| compound | space group | case | method | bulk modulus B [GPa] |
|---|---|---|---|---|
| Ca4HgPb2 | R-3m | - | r2SCAN meta-GGA | 34 |
| Zr4Ti4ZnAg3 | I4mm | - | SevenNet-l3i5 (machine-learned potential) | 106 |
| Fe5Pt3 | I4/mmm | - | MACE-MPA-0 (machine-learned potential) | 204 |
| CrMoC2 | P-6m2 | - | HSEsol | 405 |
| Ti6CuGa2 | P-62m | - | MACE-MPA-0 (machine-learned potential) | 111 |
| Y3Cu4Ge4 | Immm | - | r2SCAN meta-GGA | 106 |
| NbMoCr2C2 | Pm | - | r2SCAN meta-GGA | 276 |
| Y2Cu4As5 | I4/mmm | - | PET-OMAD-S (machine-learned potential) | 95 |
| Fe3Pt4Cu | P4/mmm | - | SevenNet-l3i5 (machine-learned potential) | 219 |
| BaCaMg4Bi4 | Cmme | - | PET-MAD-S 1.6 (machine-learned potential) | 36 |
| YIn2AlN4 | C2/m | - | PET-OMat-S (machine-learned potential) | 160 |
| Ti5Cd3 | Cmmm | - | DFT (PBEsol) | 109 |
| YLuBi | P4/nmm | - | PET-OMAD-S (machine-learned potential) | 57 |
| CrAl3 | I4/mmm | - | PET-OMat-S (machine-learned potential) | 109 |
| IrCo2Ni8 | C2/m | - | PET-OMat-S (machine-learned potential) | 201 |
| ZrPdPb | F-43m | lattice fixed to that of TiPdPb | DFT-LDA | 189 |